First-principles data

r2SCAN ΔSCF predicts that an O atom (neighbours Zn at 1.92 Å (which has 4 O), In at 2.18 Å (6 O), In at 2.23 Å (5 O), In at 2.38 Å (3 O); 3.76 Å from the defect) at an O vacancy (charge 0; the missing O was bonded to 2 In and 1 Zn; nearest metals In at 1.7 Å, Zn at 2.0 Å, In at 2.2 Å, In at 3.1 Å and Zn at 3.8 Å) in amorphous InZnO_x (In/Zn = 1/1) (remark: not checked against measurements; a learned potential made the glass) has a core-level O 1s binding-energy shift (relative to its element's mean in the defect-free film) of 0.06 eV. PBE0-D3(BJ) on r2SCAN+rVV10 geometries gives the reaction Al-O + NH3 → Al-NH2 + H-O of one molecule with one Al-O bond in Zr2Al2O7 in non-crystalline form (scission of one typical 1.78 Å bond, first shell of attacked Al: 5 O, of departing O: 2 Al + 1 Zr, O-centered angles involving this bond 95° and 136°) (remark: the same calculation in r2SCAN+rVV10 missed its lab check on reaction energies; a learned potential made the glass; other bonds change too; the search is unsure in glasses with a metal; the attacked bond doesn't fully break; includes a lasting rearrangement of the glass) a reaction energy (from the free gas and the empty glass, negative if favourable) of 1.11 eV. scalar-relativistic LDA gives a neutral Ti atom interacting with a neutral Ga atom in vacuum (lowest state found, referenced to the free atoms) (remark: not checked against measurements) an interaction energy (0.6 Å apart) of 626.5 eV, an interaction energy (0.7 Å apart) of 364.5 eV, an interaction energy (0.8 Å apart) of 226.3 eV, an interaction energy (0.9 Å apart) of 144.4 eV, an interaction energy (1 Å apart) of 92.16 eV and an interaction energy (1.1 Å apart) of 58.75 eV. ωB97M-V/SMD//B3LYP-D4 with 12 explicit outer waters gives [ZrF(OH)3(H2O)2]⁰(aq) (S = 0 state in an octahedral environment) a total intrinsic atomic orbital charge on the outer waters of 0.02 e. r2SCAN+rVV10 predicts that a shorted capacitor of tetragonal (P4mm) KNbO3 (001) between TiC(001) electrodes (17 cation planes thick, ending in NbO2, rock-salt TiC strained to fit the film, abrupt single-domain model) (remark: not checked against measurements) has a mean out-of-plane polar cation-anion offset in the bulk of 0.14 Å. r2SCAN on r2SCAN+rVV10 geometries gives a surface Zn atom (bonded to 4 O; 1.1 Å below the adsorbate-free surface's top heavy atom) beside intact adsorbed WF6 on amorphous InGaZnO4 with 6.9 OH per nm² (coverage 0.86 per nm²) (remark: one small patch, and a learned potential made the glass; the surface is metastable, as it has a lower form; a bond of the surface opens) a Bader charge of Zn (ground state) of 1.33 e and a Bader charge of Zn (with the core hole, counting its charge) of 1.93 e. r2SCAN with semicore states gives an O atom (bonded to 3 In and 1 Zn at 2.08 to 2.22 Å) in a-In–Ga–Zn–O with cation ratio In:Ga:Zn = 4:1:1 (defect-free, melt-quenched sample 3) (remark: such values missed their lab check; a learned potential made the glass) a quadrupole coupling C_Q of ¹⁷O of -2.65 MHz. ωB97M-V//r2SCAN+rVV10 predicts that the ligand transfer F* + TiCl4 → Cl* + TiFCl3, which hands Cl to a top Hf atom (originally bonded to 5 F and 3 O) on fluorinated (-111)-oriented slab of monoclinic HfO2 with 18.3 × 10¹⁴ fluorine atoms per cm² (1.31 nm^2 surface supercell) (remark: not checked against measurements; the ligand ends on another atom; the starting site has a lower form; the surface is metastable, as it has a lower form) has a reaction energy (from the separated reactants to the separated products) of 0.09 eV and a desorption energy of the gaseous product of 0.58 eV. DD-r2SCAN predicts that Sr on Ga's site in wurtzite GaN [P63mc] (net spin 2 μB at charge +1 and 1 μB at charge 0) (remark: the carrier changes its orbital on the way; from an extrapolated curve; such barriers missed their lab check, and real ones can be far lower) has a classical capture barrier from the configuration-coordinate curves (electron capture at charge +1) of 2.42 eV and a classical capture barrier from the configuration-coordinate curves (hole capture at charge 0) of 0.00 eV. DFT-PBEsol predicts that bulk diffusion of nitrogen in bcc molybdenum (remark: the same calculation in r2SCAN missed its lab check) has a migration barrier of the interstitial N of 0.79 eV. ωB97M-V//ωB97X-D3(BJ) gives the gas-phase dissociation FeCp(SiH3)(CO)2 → Fe(SiH3)(CO)2 + Cp (remark: not checked against measurements; the double hybrid and the other functionals disagree; a ground state's spin is unsure) a bond dissociation energy at 0 K of 4.18 eV. DFT-HSE06 predicts that Cl(C) in 4H-SiC (4H polytype, charge +2, spin 1/2, on the hexagonal site of C, about Cs symmetry, nucleus: C with 4 Si at 1.83 to 1.91 Å, 1.83 Å from the atom with the most spin) has an isotropic ¹³C hyperfine coupling a of 26.7 MHz, an axial ¹³C hyperfine coupling b (A∥ = a + 2b) of 1.67 MHz, a net spin on the atom (in its Voronoi cell) of 0.029 electrons, a net s spin on the atom (in its PAW sphere) of 0.003 electrons and a net p spin on the atom (in its PAW sphere) of 0.002 electrons. scalar-relativistic r2SCAN predicts that a neutral Al atom interacting with a neutral Cd atom in vacuum (energetically most favorable electronic state identified) has a highest occupied orbital energy (1.1 Å apart) of -5.33 eV, a highest occupied orbital energy (1.2 Å apart) of -5.09 eV, a highest occupied orbital energy (1.3 Å apart) of -4.93 eV, a highest occupied orbital energy (1.4 Å apart) of -4.80 eV, a highest occupied orbital energy (1.5 Å apart) of -4.68 eV and a highest occupied orbital energy (1.6 Å apart) of -4.53 eV. DFT (LDA) predicts that antipolar orthorhombic (Pbca) Hf0.75Zr0.25O2 with uncompensated vacancies on 1.56% of the O sites (stress-free, one quasi-random Hf24Zr8O63 cell) (remark: not checked against measurements) has a theoretical band gap (counting any defect levels) of 1.44 eV. rev-vdW-DF2 gives the sublimation of crystalline HfCl4 as intact molecules (polymeric chains, space group P2/c, 2 formula units in the primitive cell) (remark: this method missed its lab check on differences between like compounds; this functional's sublimation energies depend on the pseudopotentials) a static sublimation energy (no vibrations) of 101.2 kJ/mol and a sublimation enthalpy at 298 K of 96.4 kJ/mol. r2SCAN with half a core hole predicts that an O atom (neighbours Ga at 1.81 Å (which has 4 O), Zn at 1.94 Å (4 O), Ga at 1.98 Å (4 O); 2.94 Å from the defect) at an O vacancy (charge 0; the missing O was bonded to 1 In, 1 Ga and 2 Zn; nearest metals Ga at 1.6 Å, Zn at 1.7 Å, In at 2.4 Å, Zn at 2.6 Å and Zn at 3.3 Å) in a-In–Ga–Zn–O with cation ratio In:Ga:Zn = 1:1:4 (remark: such values missed their lab check; a learned potential made the glass) has a shift of the onset of the O K-edge absorption (relative to the same atom without the defect) of -0.78 eV and a shift of the centroid of the O K-edge absorption (relative to the same atom without the defect) of -0.15 eV. unimolecular rate theory on ωB97M-V//PBE0-D3(BJ) predicts that gaseous PF3 (10 Pa mixed with 100 Pa of N2) (remark: this method missed its lab check on main-group rates) has a log10 of an upper bound on the total one-step unimolecular decomposition rate in s⁻¹ (100 °C) of -62.5, a log10 of an upper bound on the total one-step unimolecular decomposition rate in s⁻¹ (200 °C) of -46.6, a log10 of an upper bound on the total one-step unimolecular decomposition rate in s⁻¹ (300 °C) of -36.2 and a log10 of an upper bound on the total one-step unimolecular decomposition rate in s⁻¹ (400 °C) of -29.0. r2SCAN+rVV10 predicts that a slab model of the monoclinic ZrO2 (010) surface (P21/c, free-standing, 6 cation layers) (after adsorption of 2 H2O per 27 Å² on each of the two surfaces) (remark: not checked against measurements; sensitive to the arrangement of H) has a magnitude of the difference between its faces' vacuum levels of 0.55 eV and a change in ionisation energy from the bare film (from the bulk band edge, mean of both faces) of -2.29 eV. rev-vdW-DF2//r2SCAN+rVV10 predicts that NH3 adsorbed on hydroxylated wurtzite ZnO(10-10), with 3.0 terminal OH, 3.0 bridging OH and 3.0 H2O per nm² (molecular adsorption, coverage 0.75 nm⁻²) (remark: not checked against measurements) has an adsorption energy (negative if bound) of -0.52 eV. harmonic transition-state theory on r2SCAN+rVV10//rev-vdW-DF2 gives CH3NCH2* → CH3NCH* + H* on Al/Ni-terminated NiAl(110) (remark: the same calculation in rev-vdW-DF2 missed its lab check on barriers) a log10 of the forward rate constant in s⁻¹ (200 °C) of 11.6, a log10 of the forward rate constant in s⁻¹ (300 °C) of 11.9, a log10 of the forward rate constant in s⁻¹ (400 °C) of 12.1, a log10 of the backward rate constant in s⁻¹ (300 °C, per site at unit coverages) of 7.4 and a log10 of the reaction probability per collision from the gas (300 °C) of 0.0. B3LYP-D4/C-PCM predicts that hydrolytic Si–O cleavage facilitated by aqueous ethylenediamine in a Si(OH)3-OSiH3 cluster representing SiO2 (associative attack at 1 molar etchant, with 3 more water molecules included explicitly) (remark: this method missed its lab check) has a Gibbs energy rise at 25 °C (between the two points that set ωB97M-V's barrier) of 48.7 kJ/mol. r2SCAN ΔSCF on r2SCAN+rVV10 geometries gives a C atom (in C3H8HfN; bonded to 2 H, N and C) of the adsorbed product of the step O-H* + (O)2Hf(NEtMe)2* → (O)3Hf(NEtMe)* + HNEtMe (earlier: Hf(NEtMe)4 binds at O-H and loses NEtMe as HNEtMe, then the grafted group loses NEtMe as HNEtMe to another O-H) on amorphous SiO2 bearing 4.1 OH groups per square nanometer (areal coverage of 0.69 per square nanometer) (remark: its lab check passed, but had no case like this; one small patch, and a learned potential made the glass; the surface is metastable, as it has a lower form; the product may have lower forms) a core-level C 1s binding energy (from the vacuum level of the adsorbate-free surface, calibrated to one measured line) of 291.34 eV. DFT-r2SCAN predicts that an O atom (bonded to 2 In, 1 Ga and 1 Zn; 2.62 Å from the defect) at interstitial H (charge -1; as H on metal; nearest metals In at 1.8 Å, Zn at 2.2 Å, Zn at 2.9 Å, Zn at 2.9 Å and Ga at 3.1 Å) in a-In–Ga–Zn–O with cation ratio In:Ga:Zn = 1:3:2 (remark: not checked against measurements; a learned potential made the glass; usually not the lowest form at this charge; includes a lasting rearrangement of the glass; without the cell's charged background, about 0.2 eV higher per unit of positive charge; with the core hole its sign may differ) has an initial-state O 1s binding-energy shift (relative to its element's mean in the defect-free film) of 0.14 eV and an initial-state O 1s binding-energy shift (relative to the same atom without the defect) of -0.34 eV. DFT-HSE06 gives Li2AuSb [F-43m, No. 216] (structure optimized with r2SCAN) (remark: its Fermi surface is small, so slight doping could change this greatly; the lattice has imaginary phonons at 295 K in one or more functionals) a mean Fermi velocity of 4.21 ×10⁵ m/s. PBE0-D3(BJ)/SMD//B3LYP-D4 with no outer waters and a literature proton hydration energy gives the aqueous-phase conversion of [Ni(NO3)(H2O)5]⁺ to [Ni(NO3)(OH)(H2O)4] with release of H⁺ (ligand, in any protonation state: nitrate) (remark: the same calculation in ωB97M-V/SMD missed its lab check; the method's mean absolute error on like measurements is 4.1 log units) a pKa at 25 °C of 13.7. DFT-PBEsol gives substitutional Al on the Sc site at the Al3Sc(111)/Ti(0001) coincidence interface (antisite coverage of one per 0.87 nm², surface unit cells matched 1:4, relative rotation 0°, -1.6% and -1.6% strain on Ti) (remark: the same calculation in r2SCAN missed its lab check; an idealized interface, with no sites tried inside the Ti; the conductor would break within itself first) a Rice-Wang change in the work of separation per antisite atom (negative if embrittling) (antisite atom on the Ti fracture surface) of 1.43 eV. DFT-PBEsol predicts that the band of the antisymmetric Si-H stretch of SiH3 bonded to Si (2 modes per cell) at the reacting site before the step Si2H5* → SiH* + SiH4(g) (at two bonded surface atoms (Si-Si2H5 and Si-H)) on Si(110) covered with hydrogen except at the reacting site (supercell cross-section 1.3 nm²) has a harmonic wavenumber (intensity-weighted mean) of 2152 cm-1. DFT-r2SCAN gives an O vacancy near the interface of SiO2 on 4H-SiC(1-100) (5.5 Å into the amorphous SiO2 from interface 2, at a site bonded to 2 Si) (remark: one site in one model; the same calculation in HSE06 missed its lab check) an effective correlation energy U (charge +1) of -1.01 eV. RPBE predicts that W(110) surface alloy with 25 at.% Pd in the outermost layer (remark: the added element's arrangement is assumed) has a work function of 4.59 eV. rev-vdW-DF2 gives nitrogen in-diffusion at Ta(110) (1.6 N atoms/nm², from the lowest-energy site within 2.15 Å below the surface to the lowest-energy site at a depth of 2.15–4.3 Å) an overall barrier (without zero-point energy) of 1.58 eV, a zero-point correction to the barrier of -0.03 eV and a rate prefactor (300 °C) of 8.4e+12 s⁻¹. BEEF-vdW on rescaled rev-vdW-DF2 geometries predicts that substitutional C at the Co site 0.1 Å below the Co/Si-terminated CoSi(100) surface (off-site relaxation of C) (remark: the same calculation in rev-vdW-DF2 missed its lab check on pure metals; reference state: run without spin, though it may be magnetic) has a segregation energy (from the like site 4.3 Å deep, negative if this site is favored) of -2.09 eV. optB88-vdW//rev-vdW-DF2 gives Ru(chd)(CO)3 adsorbed on Ru(0001) (chd: 1,3-cyclohexadiene) (remark: the same calculation in rev-vdW-DF2 missed its lab check on binding energies) a harmonic free energy of adsorption at 10 Pa (200 °C) of -1.85 eV, a harmonic free energy of adsorption at 10 Pa (300 °C) of -1.51 eV and a harmonic free energy of adsorption at 10 Pa (400 °C) of -1.17 eV.